Calculated properties

[r2SCAN+U] WGaCdO₅ (C2/c): on-site magnetic moment m_W = 0.45 Bohr magnetons
[r2SCAN+rVV10] KAgPuBr5 (C2/c): on-site magnetic moment m_Pu = 4.80 Bohr magnetons
[r²SCAN] FeMo₄Zr₉ (P6₃/mmc): on-site magnetic moment m_Fe = 1.31 Bohr magnetons
[r²SCAN] CoNi6Cu2 (P-6m2): on-site magnetic moment m_Co = 2.03 Bohr magnetons